Simulation summary

Measurements on InN (F-43m) find a band gap of 0.61 eV (zincblende, direct). Within HSE12, InN (F-43m) is found to have a computed widest gap near the Fermi level of 0.873 eV and a computed gap between filled and empty levels of 0.873 eV.